DFT results

LiNbO3-type ZnGeO3 (space group R3c), rhodium substitutional on zinc, on 1 of 8 sublattice sites
functional: r²SCAN
energy of substitution: 3.80 eV

Mg6Rh2Pt (space group P-3m1), Zn substituting for Pt, 1 in 4
functional: LDA
remark: doubtful: it includes the strain energy of another functional's geometry
energy of substitution: 1.94 eV

ordered Sr0.75Ca0.25Se (space group Pm-3m), silver substitutional on strontium, on 1 of 12 sublattice sites
functional: LDA
remark: doubtful: it includes the strain energy of another functional's geometry
energy of substitution: 5.53 eV

Se4 Ti3 (space group P6_3/m), niobium substitutional on titanium, on 1 of 12 sublattice sites
functional: PBEsol
energy of substitution: 0.92 eV

Co1 Mo1 O6 Sr2 (space group I4/m), lanthanum substitutional on strontium, on 1 of 6 sublattice sites
functional: LDA
remark: not the ground state; doubtful: it includes the strain energy of another functional's geometry
energy of substitution: -1.54 eV

L12 Pt3Sn (space group Pm-3m), Cu substituting for Sn, 1 in 8
functional: r²SCAN
energy of substitution: 1.17 eV

ordered Hf0.8Zr0.2S2 (space group P-3m1), tin substitutional on hafnium (site 2 of 2), on 1 of 12 sublattice sites
functional: r2SCAN+rVV10
energy of substitution: 4.37 eV

Ag1 Ba1 Ge1 Mg2 (space group I4mm), tin substitutional on germanium, on 1 of 5 sublattice sites
functional: r²SCAN
energy of substitution: 0.04 eV

C1 Se1 Ta2 Te1 (space group P3m1), phosphorus substitutional on carbon, on 1 of 7 sublattice sites
functional: LDA
remark: doubtful: it includes the strain energy of another functional's geometry
energy of substitution: 0.41 eV

fcc Pt, substitutional silicon impurity, on 1 of 27 sublattice sites
functional: TM
remark: doubtful: it includes the strain energy of another functional's geometry
energy of substitution: -1.57 eV

Hf2ZrN2 (space group R3m), C substituting for N (next to 3 Hf and 3 Zr), 1 in 14
functional: PBEsol
energy of substitution: 1.89 eV

Sr2Ir4InGe3 (space group C222), Si substituting for Ge (4-fold site), 1 in 9
functional: LDA
remark: doubtful: it includes the strain energy of another functional's geometry
energy of substitution: -0.39 eV

Sb2 Se1 (space group P-3m1), lead substitutional on antimony (site 3 of 3), on 1 of 24 sublattice sites
functional: OFR2
remark: doubtful: it includes the strain energy of another functional's geometry
energy of substitution: 0.32 eV

Cu3 Sn1 (space group P6_3/mmc), niobium substitutional on tin, on 1 of 6 sublattice sites
functional: LDA
remark: doubtful: it includes the strain energy of another functional's geometry
energy of substitution: 1.42 eV

Cd3 Mg1 S3 Se1 (space group P1), copper substitutional on cadmium (next to 3 S and 1 Se), on 1 of 12 sublattice sites
functional: LDA
remark: doubtful: it includes the strain energy of another functional's geometry
energy of substitution: 1.41 eV

gamma-GaSe (space group R3m), tantalum substitutional on gallium (site 2 of 2), on 1 of 14 sublattice sites
functional: rVV10
energy of substitution: 2.53 eV